Task: estimate the PBE0-D3(BJ)//ωB97X-D3(BJ) result for the reactant complex of the gas-phase protolysis TaBr5 + HN(CH3)2 → Ta(N(CH3)2)Br4 + HBr (singlet) (remark: not checked against measurements).
Answer: H_rel (298 K, separated reactants as zero) -118.7 kJ mol⁻¹